NiAl (nickel monoaluminide) (space group No. 221), free-standing 0.74 nm thick (111) film, thickness 9 atomic layers, two Al-terminated surfaces, plus an ordered top-side H adlayer, areal density 7.1 at./nm², T = 300 K, I ∥ [1-21] by PBEsol on rescaled r²SCAN geometries (remark: not checked against measurements) → ballistic conductance per unit width 7.24 G₀/nm, Sharvin conductance per unit area 0.754 ×10¹⁵ S/m², Sharvin conductance per unit area relative to the bulk value 0.718, (σ/τ)/(σ/τ)_bulk at equal constant τ 0.608, ballistic conductance relative to the clean film along the same crystal direction 0.760